DFT results

Formula  Case  Functional  Remark  Result
InGaZnO<sub>4</sub> (amorphous)  O atom (neighbours Ga at 1.82 Å (which has 4 O), Zn at 1.92 Å (3 O), Zn at 2.11 Å (6 O), Zn at 2.14 Å (5 O); 5.15 Å from the defect) at an O vacancy holding one H (charge 0; as H on metal; the missing O was bonded to 3 In and 1 Ga; nearest metals Ga at 1.7 Å, In at 2.0 Å, In at 2.3 Å, In at 2.5 Å and Ga at 3.4 Å)  r2SCAN  a learned potential made the glass; this form is never the stable one in HSE06  integrated s spin density within the atom's PAW sphere 0.005 electrons; p component of the local spin magnetization in the PAW sphere 0.057 electrons
Ga-Zn-O in the amorphous phase (Ga:Zn at. ratio 5:1)  O atom (neighbours Ga at 1.79 Å (which has 3 O), Ga at 1.92 Å (5 O), Ga at 2.02 Å (5 O); 3.16 Å from the defect) at an O vacancy holding one H (charge 0; as H on metal; the missing O was bonded to 2 Ga and 1 Zn; nearest metals Ga at 1.8 Å, Ga at 2.0 Å, Zn at 2.4 Å, Ga at 3.1 Å and Ga at 3.1 Å)  r2SCAN  a learned potential made the glass; this form is never the stable one in HSE06  integrated s spin density within the atom's PAW sphere 0.004 electrons; p component of the local spin magnetization in the PAW sphere 0.084 electrons
amorphous In-Ga-Zn-O (In:Ga:Zn = 3:1:1)  In atom (neighbours O at 2.07, 2.07, 2.11, 2.16 and 2.23 Å; nearest metal In at 3.21 Å; 4.39 Å from the defect) at an O vacancy holding one H (charge 0; as H on metal; the missing O was bonded to 3 In and 1 Ga; nearest metals Ga at 1.6 Å, In at 2.3 Å, In at 2.5 Å, In at 3.6 Å and Ga at 3.8 Å)  HSE06 on r²SCAN geometries  a learned potential made the glass; it may ionize in a larger cell; this form is never the stable one in HSE06  integrated s spin density within the atom's PAW sphere 0.005 electrons; p component of the local spin magnetization in the PAW sphere 0.001 electrons; d-orbital spin population in the atom's PAW sphere 0.001 electrons
Ga-Zn-O in the amorphous phase (Ga:Zn at. ratio 1:1)  O atom (neighbours Ga at 1.90 Å (which has 4 O), Ga at 1.91 Å (3 O), Zn at 2.05 Å (4 O), Zn at 2.30 Å (5 O); 2.41 Å from the defect) at an O vacancy (charge +1; the missing O was bonded to 2 Ga and 1 Zn; nearest metals Ga at 1.6 Å, Ga at 1.8 Å, Zn at 2.5 Å, Ga at 3.0 Å and Zn at 3.3 Å)  LAK on r²SCAN geometries  a learned potential made the glass; this form is never the stable one in HSE06  integrated s spin density within the atom's PAW sphere 0.008 electrons; p component of the local spin magnetization in the PAW sphere 0.053 electrons
amorphous In-Ga-Zn-O (In:Ga:Zn = 1:3:6)  Ga atom (neighbours O at 1.80, 1.83, 1.84 and 1.90 Å; nearest metal Zn at 2.77 Å; 3.07 Å from the defect) at an O vacancy (charge +1; the missing O was bonded to 1 Ga and 3 Zn; nearest metals Zn at 2.1 Å, Zn at 2.2 Å, Zn at 2.5 Å, Ga at 2.5 Å and Ga at 3.1 Å)  HSE06 on r²SCAN geometries  a learned potential made the glass; this form is never the stable one in HSE06  integrated s spin density within the atom's PAW sphere 0.002 electrons; p component of the local spin magnetization in the PAW sphere 0.005 electrons; d-orbital spin population in the atom's PAW sphere 0.003 electrons
amorphous In-Ga-Zn oxide (In:Ga:Zn = 5:1:3)  O atom (neighbours In at 2.15 Å (which has 5 O), In at 2.18 Å (5 O), Zn at 2.21 Å (5 O), In at 2.32 Å (5 O), In at 2.58 Å (6 O); 2.78 Å from the defect) at an O vacancy (charge +1; the missing O was bonded to 2 In and 2 Zn; nearest metals Zn at 1.7 Å, In at 2.1 Å, In at 2.2 Å, Zn at 2.9 Å and Zn at 3.4 Å)  HSE06 on r²SCAN geometries  a learned potential made the glass; the structure isn't a minimum in HSE06; it may ionize in a larger cell; this form is never the stable one in HSE06  integrated s spin density within the atom's PAW sphere 0.006 electrons; p component of the local spin magnetization in the PAW sphere 0.051 electrons
amorphous In-Ga-Zn-O (In:Ga:Zn = 2:1:2)  In atom (neighbours O at 2.06, 2.16, 2.17, 2.26, 2.32 and 2.55 Å; nearest metal Zn at 3.23 Å; 5.55 Å from the defect) at an O vacancy (charge +1; the missing O was bonded to 1 In, 1 Ga and 1 Zn; nearest metals In at 2.1 Å, Zn at 2.2 Å, Ga at 2.5 Å, Zn at 3.4 Å and Zn at 3.5 Å)  HSE06 on r²SCAN geometries  a learned potential made the glass; it may ionize in a larger cell; this form is never the stable one in HSE06  integrated s spin density within the atom's PAW sphere 0.004 electrons; p component of the local spin magnetization in the PAW sphere 0.001 electrons; d-orbital spin population in the atom's PAW sphere 0.001 electrons
amorphous In-Ga-Zn-O (In:Ga:Zn = 1:1:4)  O atom (neighbours Zn at 1.95 Å (which has 4 O), Zn at 1.98 Å (5 O), Zn at 2.03 Å (5 O), Zn at 2.12 Å (4 O); 2.5 Å from the defect) at interstitial H (charge 0; as H on metal; nearest metals Zn at 1.7 Å, Zn at 2.0 Å, Zn at 3.0 Å, Zn at 3.2 Å and In at 3.3 Å)  LAK on r²SCAN geometries  a learned potential made the glass; the structure isn't a minimum in HSE06; this form is never the stable one in HSE06  integrated s spin density within the atom's PAW sphere 0.005 electrons; p component of the local spin magnetization in the PAW sphere 0.154 electrons